Simulation summary

Task: estimate the DFT (r2SCAN) result for AsNi₅Sc (P4/mmm, no. 123).
Answer: Im ε_inter at ħω = 3 eV 15 and Im ε_inter at ħω = 5 eV 7.7

Task: estimate the DFT (r2SCAN) result for HfIrSc (Pnma, no. 62).
Answer: Im ε_inter at ħω = 3 eV 14 and Im ε_inter at ħω = 5 eV 12

Q: What does DFT (r2SCAN) give for SrCd2Ge2 (I4/mmm)?
A: The Im ε_inter at ħω = 0.5 eV is 22, the Im ε_inter at ħω = 0.75 eV is 14, the Im ε_inter at ħω = 1 eV is 17, the Im ε_inter at ħω = 1.25 eV is 17, the Im ε_inter at ħω = 1.5 eV is 19 and the Im ε_inter at ħω = 2 eV is 18.

Task: estimate the DFT (r2SCAN) result for Hf3Au2Ga4 (C2/m).
Answer: Im ε_inter at ħω = 3 eV 17 and Im ε_inter at ħω = 5 eV 12

Q: What does DFT (r2SCAN) give for DyRhSn (P-62m)?
A: The Im ε_inter at ħω = 0.5 eV is 36, the Im ε_inter at ħω = 0.75 eV is 20, the Im ε_inter at ħω = 1 eV is 18, the Im ε_inter at ħω = 1.25 eV is 16, the Im ε_inter at ħω = 1.5 eV is 19 and the Im ε_inter at ħω = 2 eV is 17.

Q: What does DFT (r2SCAN) give for BaCu₃Sb₂ (C2/m, no. 12)?
A: The Im ε_inter at ħω = 0.5 eV is 23, the Im ε_inter at ħω = 0.75 eV is 23, the Im ε_inter at ħω = 1 eV is 17, the Im ε_inter at ħω = 1.25 eV is 12, the Im ε_inter at ħω = 1.5 eV is 14 and the Im ε_inter at ħω = 2 eV is 14.

Task: estimate the DFT (r2SCAN) result for AgBa₂Zn₂ (Amm2, no. 38).
Answer: Im ε_inter at ħω = 3 eV 4.4 and Im ε_inter at ħω = 5 eV 3.1

Q: What does DFT (r2SCAN) give for Hf₂NZn (Cmcm, no. 63)?
A: The Im ε_inter at ħω = 3 eV is 15 and the Im ε_inter at ħω = 5 eV is 6.2.

Task: estimate the DFT (r2SCAN) result for Au₃In₂Sb (Cmcm, no. 63).
Answer: Im ε_inter at ħω = 0.5 eV 100, Im ε_inter at ħω = 0.75 eV 71, Im ε_inter at ħω = 1 eV 65, Im ε_inter at ħω = 1.25 eV 52, Im ε_inter at ħω = 1.5 eV 35 and Im ε_inter at ħω = 2 eV 20

Q: What does DFT (r2SCAN) give for BaHf2N3 (Immm)?
A: The Im ε_inter at ħω = 3 eV is 3.3 and the Im ε_inter at ħω = 5 eV is 6.4.

Task: estimate the r²SCAN+rVV10 result for Sb₃Se₄ (C2/m, no. 12).
Answer: Im ε_inter at ħω = 0.5 eV 9.3, Im ε_inter at ħω = 0.75 eV 9.4, Im ε_inter at ħω = 1 eV 13, Im ε_inter at ħω = 1.25 eV 29, Im ε_inter at ħω = 1.5 eV 34 and Im ε_inter at ħω = 2 eV 28

Q: What does DFT (r2SCAN) give for AlCaMgPt₂ (I4̄m2, no. 119)?
A: The Im ε_inter at ħω = 3 eV is 9.0 and the Im ε_inter at ħω = 5 eV is 4.3.

Task: estimate the DFT (r2SCAN) result for SrCd2Ga2 (I4/mmm).
Answer: Im ε_inter at ħω = 0.5 eV 22, Im ε_inter at ħω = 0.75 eV 17, Im ε_inter at ħω = 1 eV 12, Im ε_inter at ħω = 1.25 eV 11, Im ε_inter at ħω = 1.5 eV 12 and Im ε_inter at ħω = 2 eV 15

Task: estimate the DFT (r2SCAN) result for Sn₅Sr (Immm, no. 71).
Answer: Im ε_inter at ħω = 0.5 eV 101, Im ε_inter at ħω = 0.75 eV 64, Im ε_inter at ħω = 1 eV 53, Im ε_inter at ħω = 1.25 eV 40, Im ε_inter at ħω = 1.5 eV 35 and Im ε_inter at ħω = 2 eV 20

Task: estimate the DFT (r2SCAN) result for Ga₂NiY (Cmmm, no. 65).
Answer: Im ε_inter at ħω = 0.5 eV 28, Im ε_inter at ħω = 0.75 eV 31, Im ε_inter at ħω = 1 eV 24, Im ε_inter at ħω = 1.25 eV 23, Im ε_inter at ħω = 1.5 eV 19 and Im ε_inter at ħω = 2 eV 12

Task: estimate the DFT (r2SCAN) result for Al₆AuPd₅ (Cmmm, no. 65).
Answer: Im ε_inter at ħω = 3 eV 11 and Im ε_inter at ħω = 5 eV 5.5